formula  space group  theory  result
Mn2NiPtSi2  No. 26  r2SCAN  magnetic moment 1.06 μB per atom
Hf2GeN4  No. 62  HSE06  magnetic moment 0.00 μB per atom
NbRe2Rh5 (102)  No. 59  r2SCAN  surface energy 2.84 J/m²
TaCrC  No. 59  r2SCAN  volume 12.3 Å³ per atom
Rb3SmSb2  No. 206  r2SCAN+rVV10  density 4.16 g/cm³; energy above competing phases 68 meV/atom
K2Gd3YCl8  No. 2  r2SCAN  magnetic moment 0.00 μB per atom
Ag2S2O7  C2/c  a learned potential, on a structure that the potential relaxed and DFT didn't  volume by a learned potential, on a structure that it relaxed and DFT didn't 13.01 Å³ per atom; formation energy by a learned potential, on a structure that it relaxed and DFT didn't -1.168 eV per atom; energy above rivals by a learned potential, on a structure that it relaxed and DFT didn't 8 meV per atom
Hg2Ti4N3  No. 166  r2SCAN  formation energy -1.35 eV per atom
Mn2FeRuO6  No. 148  r2SCAN+U  bulk modulus 161 GPa
LiMnP  No. 129  r2SCAN  gain of a spin spiral over the lowest collinear order 0.0 meV per magnetic atom; share of a twist's cost that competing couplings take away 75 %; angle from collinear of the spiral's nearest spins that turn 0.00 °; twist of the spin spiral 0 ° per nm
Cu3AlO6  No. 59  r2SCAN  formation energy -1.23 eV per atom
Cr8GaGe3C4  P-6m2  r2SCAN  density 6.65 g/cm³; energy above competing phases -1 meV/atom; cohesive energy 4.61 eV/atom; states at Fermi level 0.38 per eV per atom